Computed values

compound, system, method, remark, size of the largest atomic moment that opposes the main one (in its PAW sphere) [μB], size of the largest atomic moment (in its PAW sphere) [μB]
one Cl atom on free-standing monolayer h-BN with a single B vacancy, where it lands, RPBE-D3(0) on r2SCAN+rVV10 geometries, -, 0.53, 0.53
one Se atom on free-standing graphene with a six-atom hole (one ring), where the atom lands, r2SCAN+rVV10, -, 0.57, 0.57
one H2 molecule on free-standing graphene with a six-atom hole (one ring), bound by physisorption, rev-vdW-DF2 on r2SCAN+rVV10 geometries, the molecule can also react with the sheet, 0.51, 0.51
one H atom on free-standing graphene with a six-atom hole (one ring), where the atom lands, r2SCAN+rVV10, -, 0.58, 0.58
one Ne atom + pristine monolayer graphene (free-standing), at the maximum of the minimum-energy path through the sheet, RPBE-D3(0) on r2SCAN+rVV10 geometries, bonds of the sheet break open, 0.23, 0.23
one He atom on free-standing pristine monolayer 1H-MoS2, at the transition state for passing through, RPBE-D3(0) on r2SCAN+rVV10 geometries, -, 0.17, 0.17